Within binary-encounter-Bethe (BEB) theory on G0W0 levels//ωB97X-D3(BJ), gaseous SiH2(NMe3) (name: dihydrido(trimethylamine)silicon) (remark: this method missed its lab check) is found to have a maximum total electron-impact ionization cross section of 16.5 Å².

gaseous HfCp2(OH) (name: bis(cyclopentadienyl)(hydroxo)hafnium) was studied in binary-encounter-Bethe (BEB) theory on G0W0 levels//ωB97X-D3(BJ) (remark: not checked against measurements), where its maximum total electron-impact ionization cross section equals 32.1 Å² and its electron energy at the peak of the ionisation cross section equals 70 eV.